WMo [Cmmm] / PET-OMat-S (machine-learned potential) / energy relative to the Ama2 phase -99.30 meV per atom